Mo(CH2CHCHCH2) adsorbed on Mo(110) already carrying 8.0 O adatoms per square nanometre, 1.12 nm² cell
functional: rev-vdW-DF2
remark: this method missed its lab check on clean surfaces; it binds differently on the clean surface
adsorption energy relative to that on the clean surface (positive = destabilized): 1.54 eV